Simulation summary

| compound | system | functional | remark | thermodynamically stable charge state for all Fermi levels in the Si₀.₇₅Ge₀.₂₅ gap [e] |
|---|---|---|---|---|
| SiO₂ on strained Si₀.₇₅Ge₀.₂₅(001), lattice-matched in-plane to Si | Si dangling bond (backed by two Si and one Ge, a model of the Pb1 centre) with added SH near the interface, at a depth of 1.0 Å in the Si₀.₇₅Ge₀.₂₅ from interface 1 | HSE06 | one site in one model; shallow levels aren't counted; a lower structure may be missing; the passivant also bonds to other atoms; its depth differs with its charge | 0.00 |